{"compound": "Sr4Zn3Ga", "space_group": "Pmm2", "system": "neutral Zn vacancy (site 1 of 3), 32-atom cell", "method": "HSE", "average DOS within approximately ±0.4 eV of the Fermi level [states/eV per atom]": 0.657}